{"compound": "Ga1 N1", "system": "N vacancy defect complexed with H in an interstitial position, overall spin moment 0 μB when the defect charge is +2, 1 μB when it is +1", "method": "HISS", "remark": "one charge is never the lowest (negative U); such values missed their lab check", "ΔE_rel at q = +2, initial geometry q = +1 [eV]": 1.39}
{"compound": "monoclinic HfO2", "space_group": "P21/c, no. 14", "system": "Br substituting for O, 3-fold Hf-coordinated O site, mean distance 2.08 Å, total magnetic moment 0 μB for q = +1 and 1 μB for q = 0", "method": "DFT (r2SCAN)", "remark": "from an extrapolated curve; such values missed their lab check", "ΔE_rel at q = 0, initial geometry q = +1 [eV]": 0.57, "Huang–Rhys S of the final charge state 0 after a vertical transition at the geometry of charge state +1": 15}
{"compound": "Si", "system": "Sb–vacancy pair, net spin moment: 1 μB for charge 0, 0 μB for charge -1, metastable defect configuration for charge 0", "method": "hybrid DFT (HSE06)", "remark": "the spin is unsure; may be a broken-symmetry spin state; it has rearranged away from the named sites; a lower electronic state was found; such values missed their lab check", "ΔE_rel at q = 0, initial geometry q = -1 [eV]": 0.22, "ΔE_rel at q = -1, initial geometry q = 0 [eV]": 0.51}
{"compound": "β-Si3N4", "space_group": "P63/m", "system": "interstitial Si, net spin 1 μB at charge -1 and 0 μB at charge -2", "method": "DFT (r2SCAN)", "remark": "such values missed their lab check", "ΔE_rel at q = -1, initial geometry q = -2 [eV]": 1.51, "Huang–Rhys S of the final charge state -1 after a vertical transition at the geometry of charge state -2": 40, "ħω_eff, charge state q = -1, along the -1/-2 configuration coordinate [meV]": 34, "ΔE_rel at q = -2, initial geometry q = -1 [eV]": 0.96, "Huang–Rhys S of the final charge state -2 after a vertical transition at the geometry of charge state -1": 23, "ħω_eff, charge state q = -2, along the -1/-2 configuration coordinate [meV]": 35}
{"compound": "4H-SiC", "system": "Ti substituting for Si, at the k site of Si, total magnetic moment 0 μ_B for q = 0 and 1 μ_B for q = -1", "method": "DFT (r2SCAN)", "remark": "one charge would lose its carrier to a band; such values missed their lab check", "ΔE_rel at q = 0, initial geometry q = -1 [eV]": 0.35, "Huang–Rhys S of the final charge state 0 after a vertical transition at the geometry of charge state -1": 5.7, "ħω_eff, charge state q = 0, along the 0/-1 configuration coordinate [meV]": 51, "ħω_eff, charge state q = -1, along the 0/-1 configuration coordinate [meV]": 46, "FWHM at 0 K of the luminescence from hole capture by a centre of charge -1 [eV]": 0.37}
{"compound": "alpha-quartz SiO2", "system": "Zn substituting for Si, overall spin moment 1 μB when the defect charge is -1, 0 μB when it is -2", "method": "DFT (r2SCAN)", "remark": "such values missed their lab check", "ΔE_rel at q = -1, initial geometry q = -2 [eV]": 0.79, "Huang–Rhys S of the final charge state -1 after a vertical transition at the geometry of charge state -2": 20, "ħω_eff, charge state q = -1, along the -1/-2 configuration coordinate [meV]": 26, "ΔE_rel at q = -2, initial geometry q = -1 [eV]": 0.83, "Huang–Rhys S of the final charge state -2 after a vertical transition at the geometry of charge state -1": 21, "ħω_eff, charge state q = -2, along the -1/-2 configuration coordinate [meV]": 27}
{"compound": "InGaZnO4", "space_group": "P2/m", "system": "P on O's site, with its cations ordered, on the O site with 3 In + 1 Zn neighbours at a mean 2.12 Å, net spin 1 μB at charge +6 and 0 μB at charge +5", "method": "DFT (r2SCAN)", "remark": "it has rearranged away from the named sites; one charge is never the lowest (negative U); an unsure charge correction; one charge would lose its carrier to a band; from an extrapolated curve; such values missed their lab check", "ΔE_rel at q = +6, initial geometry q = +5 [eV]": 0.84, "Huang–Rhys S of the final charge state +6 after a vertical transition at the geometry of charge state +5": 36}
{"compound": "sapphire (Al2O3)", "system": "P substituting for O, net spin moment: 0 μB for charge +3, 1 μB for charge +2, metastable defect configuration for charge +3", "method": "DFT (r2SCAN)", "remark": "it has rearranged away from the named sites; one charge is never the lowest (negative U); such values missed their lab check", "ΔE_rel at q = +3, initial geometry q = +2 [eV]": 2.18, "Huang–Rhys S of the final charge state +3 after a vertical transition at the geometry of charge state +2": 36, "ħω_eff, charge state q = +3, along the +3/+2 configuration coordinate [meV]": 56, "ΔE_rel at q = +2, initial geometry q = +3 [eV]": 2.58, "Huang–Rhys S of the final charge state +2 after a vertical transition at the geometry of charge state +3": 59, "ħω_eff, charge state q = +2, along the +3/+2 configuration coordinate [meV]": 40}